Relaxed structures from a DFT study of amorphous Ru36Mo54N10; melt-quenched

They can include metastable forms, forms that only their symmetry keeps from distorting, and reference structures, such as a clean host or a free molecule. Many lattices were held, and may come from another functional. Learned potentials proposed many of the starting structures, and made any amorphous part.

A cell of the glass (76 Mo, 14 N and 50 Ru atoms), relaxed in PBEsol with its volume free:
140
Lattice="12.5019 0 0 0 12.5019 0 0 0 12.5019" pbc="T T T"
N 1.332 0.139 0.046
Ru 10.524 11.426 0.04
Ru 11.936 1.206 0.096
Ru 5.824 7.581 0.162
Ru 4.565 10.039 0.27
Mo 5.592 4.024 0.445
Mo 1.788 5.676 0.508
Mo 11.464 6.076 0.509
Mo 7.079 9.88 0.519
Mo 9.441 1.347 0.628
Ru 6.879 1.858 0.599
N 3.712 4.803 0.563
Mo 3.148 7.926 0.569
Ru 4.186 1.619 0.877
Ru 0.535 8.092 0.886
Mo 0.236 11.011 0.978
Mo 2.938 11.878 1.13
Ru 10.763 3.466 1.271
Mo 10.418 8.831 1.294
Mo 1.546 1.676 1.444
Ru 7.097 5.68 1.466
Mo 5.888 12.067 1.778
Mo 4.394 6.189 2.01
Mo 8.922 10.99 1.98
Mo 8.226 3.472 2.175
Ru 9.645 6.017 2.165
Mo 3.108 3.769 2.28
Ru 7.872 8.167 2.318
Mo 2.149 9.535 2.399
Mo 5.272 8.846 2.454
Ru 11.035 0.302 2.606
Mo 0.079 4.781 2.656
Mo 5.571 2.262 2.842
N 1.234 3.145 2.845
Mo 1.689 6.818 3.063
Mo 11.513 10.286 3.136
Mo 8.006 0.757 3.227
Ru 11.771 7.52 3.181
Ru 3.314 1.092 3.435
Mo 1.32 11.972 3.417
Ru 4.131 10.954 3.458
Ru 5.699 4.475 3.573
Ru 7.004 10.462 3.564
N 5.007 7.21 3.684
Mo 12.339 2.045 3.838
Ru 10.382 3.7 3.847
N 8.708 2.581 3.913
Mo 7.89 6.008 4.028
Mo 9.497 8.692 4.022
Ru 5.692 0.281 4.346
Ru 3.542 8.48 4.284
Ru 9.469 11.499 4.51
Mo 2.09 3.294 4.708
Mo 3.817 5.81 4.734
Mo 10.356 5.96 4.741
Ru 0.839 9.333 4.661
Mo 6.514 7.962 4.82
Mo 7.174 2.591 5.249
N 6.903 4.662 5.174
Mo 9.813 1.452 5.253
N 1.314 11.261 5.379
Mo 11.901 12.041 5.378
Ru 4.382 2.321 5.45
Mo 0.055 4.956 5.719
Mo 1.814 7.132 5.818
Mo 5.518 10.284 5.759
Mo 2.057 0.7 5.859
N 2.225 5.004 5.857
Mo 8.13 9.973 5.944
Mo 11.874 7.724 6.037
Mo 2.968 10.213 6.084
Ru 8.904 7.493 6.311
Mo 7.224 0.186 6.421
Ru 12.317 2.097 6.371
Ru 10.171 3.756 6.439
Mo 10.697 9.935 6.432
Mo 5.395 4.594 6.568
Ru 4.451 7.768 6.62
Mo 8.176 5.011 6.68
Ru 4.456 12.424 6.663
Ru 0.584 10.189 7.182
N 4.1 3.206 7.345
Mo 1.828 3.56 7.363
Mo 9.651 12.182 7.395
Ru 6.706 8.308 7.504
Mo 3.175 5.809 7.669
Ru 5.755 2.045 7.77
Mo 8.279 2.337 7.802
Mo 10.653 6.111 7.771
Mo 0.076 0.244 8.04
Ru 11.995 3.941 8.161
Ru 0.671 6.277 8.156
Mo 2.528 8.37 8.28
Ru 4.646 9.971 8.294
Mo 7.208 10.686 8.252
Ru 2.518 11.657 8.28
Mo 9.279 8.995 8.437
Mo 3.05 1.683 8.483
Ru 10.606 1.944 8.488
Ru 11.843 8.315 8.639
Ru 8.167 6.543 8.684
Ru 6.82 4.279 8.873
Mo 5.444 6.562 8.895
Ru 11.196 10.741 9.053
Mo 5.047 12.486 9.108
N 9.136 11.286 9.192
Mo 4.274 4.039 9.294
Ru 9.431 4.36 9.373
N 1.529 0.619 9.475
N 3.4 6.929 9.531
Mo 7.592 0.451 9.565
Ru 1.162 9.863 9.641
Mo 1.747 4.581 9.919
Mo 0.482 2.351 10.11
Mo 10.197 0.316 10.417
Mo 9.937 7.1 10.365
Ru 7.092 8.133 10.368
Mo 11.788 5.207 10.45
Ru 6.112 10.495 10.535
Ru 3.493 10.888 10.467
Mo 1.391 7.313 10.649
Mo 4.388 8.489 10.562
Mo 5.389 2.309 10.698
Ru 7.989 2.587 10.696
Mo 0.335 11.994 10.828
Mo 8.919 10.11 10.883
Ru 10.62 2.852 11.12
Mo 6.854 5.455 11.099
Mo 2.744 0.855 11.19
N 11.91 7.087 11.227
Mo 3.981 5.96 11.337
Mo 11.802 9.187 11.289
Mo 2.899 3.303 11.839
N 9.908 8.627 11.787
Mo 5.311 12.447 11.811
Ru 1.947 9.836 12.078
Mo 9.114 4.7 12.196
Ru 7.873 12.14 12.161
Ru 0.314 3.698 12.348
Mo 8.438 7.372 12.483

A cell of the glass (76 Mo, 14 N and 50 Ru atoms), relaxed in PBEsol with its volume free:
140
Lattice="12.5149 0 0 0 12.5149 0 0 0 12.5149" pbc="T T T"
Mo 5.283 0.833 0.083
N 6.227 5.271 0.081
Mo 8.351 5.323 0.127
Ru 1.711 6.326 0.136
Ru 12.235 3.014 0.238
Mo 9.363 2.787 0.299
Ru 6.565 3.267 0.281
Mo 0.005 8.219 0.418
N 4.992 9.478 0.45
N 9.467 0.78 0.681
Ru 9.896 7.961 0.694
Mo 11.065 10.614 0.923
Mo 6.165 11.139 0.938
Mo 6.427 8.188 1.022
Mo 1.448 10.591 1.212
Ru 3.139 12.417 1.351
Ru 0.698 0.89 1.456
N 2.544 1.889 1.524
Mo 3.305 8.883 1.536
Ru 8.746 11.51 1.452
Ru 10.678 4.543 1.633
Mo 7.669 1.31 1.776
N 5.749 1.979 1.8
Mo 4.138 3.21 1.895
Mo 1.39 3.69 1.874
Mo 6.161 5.409 2.037
Ru 3.394 5.622 2.003
N 1.412 5.702 2.018
Mo 10.781 0.494 2.248
Mo 12.089 6.469 2.2
Mo 8.817 6.54 2.356
Ru 8.238 9.182 2.479
Ru 8.238 3.857 2.61
Ru 11.11 8.914 2.783
Ru 5.384 9.938 3.023
N 4.829 6.456 3.143
N 2.673 7.819 3.058
Mo 5.119 0.393 3.203
Ru 12.476 11.296 3.194
Ru 1.028 8.883 3.304
Mo 10.406 2.692 3.444
Mo 2.662 1.271 3.528
Mo 7.212 11.643 3.569
Mo 6.575 7.491 3.658
Mo 6.136 2.945 3.761
Mo 2.903 11.051 3.811
Ru 12.433 4.4 3.903
Mo 0.212 1.741 3.96
Mo 9.64 10.832 3.965
Ru 10.043 5.216 4.098
Mo 1.827 6.363 4.123
Mo 8.454 1.229 4.244
Ru 2.411 3.688 4.355
Mo 4.172 7.956 4.442
Mo 4.534 5.009 4.477
Mo 9.38 7.892 4.505
Ru 11.965 6.949 4.732
Mo 7.455 5.436 4.811
Mo 10.866 0.221 5.067
Ru 7.133 9.494 5.053
N 3.674 9.849 5.396
Mo 11.699 9.828 5.383
Mo 5.289 11.139 5.543
Mo 1.204 12.154 5.462
Mo 8.553 3.44 5.604
Mo 1.811 9.055 5.738
Mo 3.765 0.904 5.917
Mo 6.397 1.126 5.936
Ru 11.251 3.201 5.983
N 10.832 7.967 6.063
Ru 8.19 11.649 6.112
Ru 1.286 2.392 6.294
Ru 5.915 3.621 6.266
Mo 0.626 4.971 6.367
N 11.915 11.66 6.387
Mo 10.11 5.923 6.49
Ru 7.642 7.439 6.479
Ru 5.397 6.229 6.562
Mo 2.884 6.642 6.6
Ru 3.312 4.094 6.713
Mo 9.314 9.378 6.727
Mo 9.307 1.383 6.945
Mo 4.567 8.682 6.937
Ru 3.108 10.942 7.131
Mo 12.491 7.545 7.313
N 2.94 2.039 7.407
Mo 11.962 1.05 7.592
Ru 0.587 10.616 7.583
Mo 7.69 5.093 7.758
Mo 6.711 9.98 7.766
Mo 10.378 11.414 7.751
Ru 7.457 2.553 8.108
Ru 5.325 12.255 8.128
Mo 1.97 0.42 8.181
Ru 4.848 2.245 8.186
Ru 9.845 3.751 8.187
Ru 12.466 3.498 8.396
Ru 9.463 7.384 8.388
Ru 2.085 8.506 8.454
Mo 4.882 4.824 8.662
Mo 1.867 5.656 8.723
Mo 7.904 12.244 8.652
N 5.428 8.598 8.893
Mo 11.526 5.849 8.982
Mo 6.895 7.222 8.964
Mo 11.423 9.247 8.974
Mo 2.549 3.03 9.201
Mo 4.34 10.262 9.302
Ru 8.48 9.521 9.445
Mo 10.081 1.316 9.521
Mo 4.02 7.189 9.532
Ru 2.058 10.772 9.714
Ru 12.235 12.008 9.788
Mo 6.438 1.377 10.077
Ru 9.163 5.6 10.128
Mo 3.678 0.483 10.323
Mo 0.558 1.836 10.32
Ru 0.557 7.333 10.385
Ru 8.235 3.222 10.55
Mo 9.816 11.181 10.539
Mo 10.811 3.595 10.644
Mo 6.46 5.205 10.614
Ru 6.294 11.345 10.61
Ru 4.765 2.955 10.841
Ru 10.479 7.934 10.794
Ru 3.415 5 10.924
Mo 0.933 4.57 10.973
Mo 5.711 8.808 11.063
Ru 0.247 9.847 11.177
Ru 2.745 8.462 11.319
Ru 7.917 7.5 11.366
Mo 8.287 0.337 11.571
N 11.484 11.323 11.598
Ru 1.564 12.274 11.669
Mo 3.841 10.812 11.891
Mo 11.238 0.801 11.994
Mo 2.589 2.302 12.047
Mo 11.299 5.759 11.956
Mo 8.282 9.833 12.194
Mo 4.494 6.575 12.347

A cell of the glass (76 Mo, 14 N and 50 Ru atoms), relaxed in PBEsol with its volume free:
140
Lattice="12.5069 0 0 0 12.5069 0 0 0 12.5069" pbc="T T T"
Mo 11.747 9.791 0.024
Mo 5.951 4.248 0.062
Ru 5.83 1.238 0.212
Mo 10.192 4.044 0.195
Mo 3.312 2.563 0.292
Mo 4.651 9.464 0.327
Ru 9.299 11.054 0.261
Mo 11.238 6.738 0.588
Ru 11.732 12.478 0.571
Ru 6.55 11.289 0.865
Mo 3.659 12.273 0.879
N 2.97 10.347 0.962
Mo 3.849 5.818 1.258
Mo 7.295 8.357 1.468
Mo 8.132 0.749 1.599
Mo 1.431 1.321 1.579
Ru 1.263 11.085 1.645
Ru 8.149 3.294 1.65
Mo 12.487 4.158 1.662
N 10.734 5.222 1.896
Ru 1.271 6.45 1.874
Ru 9.887 8.474 1.888
Mo 10.68 1.817 1.993
Mo 5.133 3.062 2.047
Ru 6.398 5.769 2.036
Mo 2.568 8.647 2.082
Ru 0.021 8.667 2.128
Ru 10.935 10.797 2.293
Mo 8.871 5.983 2.409
Ru 2.458 4.058 2.47
Mo 4.989 7.803 2.478
Ru 5.4 0.465 2.578
Ru 8.279 10.451 2.637
Mo 5.192 10.453 2.914
Mo 12.396 0.122 3.287
Mo 11.262 6.652 3.416
Mo 3.29 1.778 3.459
Mo 10.348 3.891 3.465
Ru 3.015 11.81 3.693
Ru 0.605 2.549 3.75
Ru 7.266 4.272 3.806
Ru 9.724 12.364 3.757
Ru 8.52 1.993 3.906
Ru 4.764 4.624 3.998
Ru 0.634 5.102 4.106
Mo 2.924 6.367 4.067
Mo 1.009 10.284 4.093
Ru 8.698 7.9 4.218
Ru 11.101 9.101 4.242
Ru 5.955 2.083 4.333
Ru 7.169 12.172 4.257
Ru 3.541 9.015 4.489
Ru 6.467 9.246 4.539
Ru 0.886 7.799 4.645
Mo 5.87 6.708 4.761
Mo 10.968 1.82 5.01
Ru 2.635 3.714 5.107
Mo 9.02 10.304 5.16
Mo 8.882 5.452 5.272
Ru 4.962 11.198 5.476
Mo 1.201 0.473 5.638
Mo 11.352 11.561 5.595
N 7.596 6.927 5.73
Ru 3.599 0.953 5.945
Ru 11.22 4.794 5.852
Ru 7.636 3.153 5.999
Mo 10.758 7.361 6.14
N 0.739 10.921 6.055
Mo 8.83 0.575 6.337
Mo 4.958 3.384 6.3
Mo 0.544 2.916 6.362
Mo 6.177 0.856 6.548
Mo 1.119 5.834 6.515
Mo 2.7 10.583 6.531
Mo 4.001 5.858 6.561
Ru 2.542 7.927 6.629
Mo 5.059 8.825 6.776
Mo 12.377 8.978 6.801
Mo 7.188 10.879 6.813
Mo 8.129 8.383 7.039
Mo 9.861 3.035 7.169
Mo 6.981 5.693 7.361
Mo 11.491 1.009 7.65
Ru 2.529 3.789 7.745
Mo 10.043 10.875 7.673
Mo 9.667 5.815 7.998
N 6.434 7.818 8.037
Mo 0.401 11.29 8.028
Mo 4.45 11.6 8.121
Mo 1.841 1.128 8.302
Mo 4.301 1.88 8.364
Mo 7.09 2.783 8.412
Ru 12.199 4.176 8.394
N 8.346 4.36 8.417
Ru 5.002 4.466 8.632
Mo 12.228 6.738 8.737
Ru 10.127 8.352 8.669
Mo 1.867 8.649 8.853
Mo 6.834 12.445 8.913
Ru 6.26 9.732 9.022
Ru 9.341 0.909 9.175
Mo 5.023 6.941 9.176
Mo 2.131 5.778 9.301
N 0.248 0.286 9.41
Ru 2.512 11.088 9.522
Mo 12.162 9.39 9.746
Mo 8.762 10.467 9.673
Mo 9.952 3.48 9.779
Mo 7.712 7.575 9.756
N 3.156 7.455 9.86
N 7.354 1.552 10.031
Mo 12.058 2.107 10.008
Ru 1.82 3.242 10.115
Mo 7.161 5.067 10.068
Mo 4.176 9.209 10.333
Mo 11.121 11.961 10.384
Ru 5.571 2.621 10.469
Mo 10.229 6.201 10.548
Ru 3.586 0.797 10.631
N 3.616 2.789 10.816
Mo 12.364 4.825 10.958
Ru 5.209 11.537 10.957
N 8.95 4.606 11.142
Mo 4.056 4.827 11.053
N 10.247 10.284 11.126
N 0.311 10.851 11.113
Mo 7.743 0.068 11.413
Mo 1.228 0.167 11.363
Ru 0.393 7.434 11.377
Mo 9.538 8.459 11.548
Mo 7.037 9.731 11.493
Mo 7.923 2.789 11.621
Mo 1.912 9.832 11.833
Ru 10.1 1.466 11.857
Ru 5.64 6.981 11.91
Mo 2.834 7.297 11.904
N 7.545 7.845 11.961
Ru 0 2.459 12.406
Ru 1.808 4.807 12.415
Mo 8.102 5.967 12.416
